crystal & functional & remark & reaction energy (each species adsorbed separately) [eV] \\
\hline
CH3C(CH3)O(ads) → CH3C(CH2)O(ads) + H(ads) on the Ru(0001) surface & RPBE//rev-vdW-DF2 & not checked against measurements & -0.49 \\